Calculated properties

CCSD(T)//ωB97X-D3(BJ) run on gaseous Si2Me6, name: hexamethyldisilane (remark: not checked against measurements) finished: vertical IP = 8.78 eV, adiabatic IP = 7.87 eV